Computed values

| Compound | Symmetry | Method | Result |
|---|---|---|---|
| In₂AsPS₆ | Imm2, No. 44 | HSEsol | calculated energy gap 1.96 eV |
| TiClI₂ | Cmcm, No. 63 | r²SCAN+D3(BJ)-ATM | maximum atom-resolved spin moment 0.872 μB |